First-principles data

GLLB-SC predicts that ordered Ge0.25Si0.75O2 [P-4, #81] (+2% uniaxial deformation along [100]) (remark: doubtful) has a mh* (harmonic average over directions) of 5.258 m0.

SCAN gives In5GaP6 [P3m1] a mh* (harmonic average over directions) of 0.176 m0.